Crystal	Method	Result
clean Σ9(114) boundary in copper	PET-MAD (a learned potential, grain ang: 22, relaxed ang: 16)	grain boundary formation energy 0.667 J/m^2; excess volume per unit area 0.125 Å
a Σ5(310) grain boundary in Mo with S in hole 1 and S in hole 2	r2SCAN (our DFT code, relaxing)	segregation energy per point defect -2.47 eV; excess volume per unit area 1.87 Å; specific resistance γ_R 2.427 fΩ m²
In-doped a-Ti₀.₅₀Si₀.₅₀/Si contact (sample 15, dopant on Si site 1 in plane 2, with 4 Si neighbors)	PET-MAD (a learned potential, unrelaxed)	segregation energy ΔE_seg vs. bulk -0.0962 eV
amorphous Ti₀.₅₀Si₀.₅₀ contact on Si (sample 15) with As in place of the Si atom at site 8 in the film (adjacent to 7 Ti and 2 Si)	r2SCAN (our DFT code, on VASP's structure)	segregation energy ΔE_seg vs. bulk -1.09 eV; electron Schottky barrier shift Δφ_Bn -0.0929 eV
S in a void of the film (site 1, with 6 Si as neighbours) at a contact of amorphous Ti0.50Si0.50 on Si, wide sample 9	a tunnelling model on r2SCAN (VASP, relaxed)	log₁₀ of the contact resistance-area product in Ω·cm² -9.22
oxygen on a monolayer of Pt on Ir(111), after 1000 L of O2 at 400 K	the mean of r2SCAN and BEEF-vdW	differential O adsorption energy at the final coverage -0.636 eV; average O adsorption energy -0.567 eV
O₂ on O-precovered Pt(111) (θ_O = 3/8 ML, O away from the pair)	r2SCAN (VASP)	O₂ dissociation activation energy E_a 0.54 eV; O₂ dissociative chemisorption energy -0.656 eV; WF before O₂ adsorption 6.00 eV
σ-bond insertion of BCl into H₃Si–Cl	OrbMol (a learned potential, on PBE0 structures)	complex binding energy 4.65 kJ/mol; energy of the insertion transition state relative to the free reactants 23.00 kJ/mol; Δ_rE -229.41 kJ/mol
P migrating along the Si³⁺–O–Si³⁺ bridge at the Si(001)/SiO₂ interface (model B, site 6, ∠Si–O–Si = 137°)	HSE06 (VASP, on a learned potential's structure)	reaction energy ΔE for the diffusion step -0.0137 eV; migration barrier E_m 0.227 eV